1. bare Ru(0001), reaction Ru(PhEt)(Et-chd) → Ru(PhEt)* + Et-chd* (Ru(PhEt)(Et-chd) = (1-ethyl-1,4-cyclohexadiene)(ethylbenzene)ruthenium) at a full inhibitor layer of 3-hexyne (bound by hexyne → C6H9* + ½ H2; 3.2 per nm²), 1.57 nm² cell: optB88-vdW//r²SCAN+rVV10 (remark: not checked against measurements; a structure isn't fully relaxed; from a constrained structure, not a true saddle; its electronic state is in doubt; the inhibitors move aside, over an unknown barrier) apparent activation energy relative to the separated reactants 7.13 eV, energy barrier with respect to the adsorbed state 8.09 eV, ΔE_TS = E_TS(with inhibitor) − E_TS(without inhibitor), best site on each surface 8.95 eV
2. methyl-terminated amorphous SiO2 with residual OH (2.8 Si-CH3 and 1.4 OH per nm²), a model of SiOCH, reaction Ru(tmm)(CO)3 → Ru(tmm)(CO)2* + CO (Ru(tmm)(CO)3 = tricarbonyl(trimethylenemethane)ruthenium) at a full inhibitor layer of acetic acid (bound by AcOH + OH* → C2H3O2* + H2O; 0.7 per nm²), 1.45 nm² cell: r²SCAN+rVV10 (remark: not checked against measurements; an unconfirmed saddle; one patch of a glass that a learned potential made; the slab may have a lower form) apparent activation energy relative to the separated reactants 1.22 eV, energy barrier with respect to the adsorbed state 1.74 eV, ΔE_TS = E_TS(with inhibitor) − E_TS(without inhibitor), best site on each surface 0.02 eV
3. bare W(110), reaction Mo(NMe2)4 → Mo(NMe2)3* + NMe2* (Mo(NMe2)4 = tetrakis(dimethylamido)molybdenum) at a full inhibitor layer of aniline (bound by aniline → C6H6N* + ½ H2; 2.0 per nm²), 1.48 nm² cell: r²SCAN+rVV10 (remark: not checked against measurements; its electronic state is in doubt) apparent activation energy relative to the separated reactants 0.91 eV, energy barrier with respect to the adsorbed state 1.86 eV, ΔE_TS = E_TS(with inhibitor) − E_TS(without inhibitor), best site on each surface 5.72 eV
4. amorphous Si3N4 with surface densities of 4.3 NH2 and 4.3 NH per nm², reaction N-H* + WCl5 → N-WCl4* + HCl at a full inhibitor layer of acetylacetone (enol) (bound by Hacac + NH2* → C5H7O2* + NH3; 3.4 per nm²), 1.16 nm² cell: optB88-vdW//r²SCAN+rVV10 (remark: not checked against measurements; a structure isn't fully relaxed; from a constrained structure, not a true saddle; its edge-sharing tetrahedra may be unusually reactive; one patch of a glass that a learned potential made; other bonds change too; the slab has a lower form) apparent activation energy relative to the separated reactants 2.70 eV, energy barrier with respect to the adsorbed state 4.45 eV, ΔE_TS = E_TS(with inhibitor) − E_TS(without inhibitor), best site on each surface 4.18 eV
5. amorphous Al2O3 with 7.2 OH/nm², reaction MoCl5 → MoCl4* + Cl* at a full inhibitor layer of trichloro(propyl)silane (bound by Si(nPr)Cl3 + H* → SiC3H7Cl2* + HCl; 2.7 per nm²), less one molecule per cell,, 1.11 nm² cell: rev-vdW-DF2//r²SCAN+rVV10 (remark: not checked against measurements; one patch of a glass that a learned potential made; the slab has a lower form) apparent activation energy relative to the separated reactants 0.00 eV, energy barrier with respect to the adsorbed state 1.15 eV, ΔE_TS = E_TS(with inhibitor) − E_TS(without inhibitor), best site on each surface 1.41 eV, adsorbed-product state energy with respect to the isolated reactants -0.46 eV